Simulation summary

Ca₄EuO₁₀B₃ (Cm) by DFT-r2SCAN => m_e* 41.00 m0
LaMg2Pd (Cmcm) by DFT-r2SCAN => bandwidth of hyperbolic dispersion 0.00 eV, average interband ε₂ between 800 and 2500 nm 36
Al₆Ga₂Zr (C2/m) by DFT-r2SCAN => volume 16.9 A^3/atom
Sr2CaCl6 (P42/mnm) by r2SCAN+rVV10 => effective hole mass parallel to the ab plane 2.6 m0, c-axis hole effective mass 3.0 m0